MoC (space group P-6m2), Pd substitutional on C (Pd_{C}), chemical potentials bounded by the elemental phases or spontaneous vacancy formation, competing compounds not considered by RPBE on r2SCAN geometries (remark: not checked against measurements) => solution energy of Pd under Mo-rich conditions, relative to bulk Pd 6.35 eV, solution energy of Pd under C-rich conditions, relative to bulk Pd 6.72 eV
reaction TiCl4* + H* → TiCl3* + HCl* on Al-terminated γ-TiAl(110) precovered with 8.8 H per nm², 1.37 nm² surface supercell by rev-vdW-DF2 (remark: this method missed its lab check on clean surfaces' barriers; the barrier may be too high, as the path starts above the reactants' lowest state; the layer rearranges into a higher form than its reference, and a lower one may exist; only an estimate, as no saddle converged) => barrier height from the separately adsorbed reactants 2.56 eV, transition-state destabilization relative to the clean surface, both energies referenced to the gas (positive = less stable) 0.71 eV
a-InGaZnO (In:Ga:Zn = 1:1:2), In atom (bonded to 6 O; 2.97 Å from the defect) at interstitial H (charge +1; as a hydroxyl; nearest metals Zn at 2.4 Å, Zn at 2.6 Å, Zn at 2.8 Å, Ga at 2.9 Å and In at 3.0 Å) by HSE06 on r2SCAN geometries (remark: such values missed their lab check, which had only other elements; a learned potential made the glass; includes a lasting rearrangement of the glass) => ¹¹⁵In nuclear quadrupole coupling constant (C_Q) 245 MHz
H/Si(111), reaction Si(SiH3)4(g) + H* → Si(SiH3)3* + SiH4(g) (exchange with a surface group; the two bonds swap partners) at a surface Si atom, surface cell area 1.15 nm² by HSE06-D3(BJ)//r2SCAN+rVV10 with a ωB97M-V cluster correction (remark: not checked against measurements) => adsorption energy before reaction (negative if bound) -0.50 eV, overall reaction energy, from separated reactants to separated products -0.64 eV, E_rxn with the gaseous product still adsorbed, relative to the separated reactants -0.81 eV, desorption energy of the volatile product 0.17 eV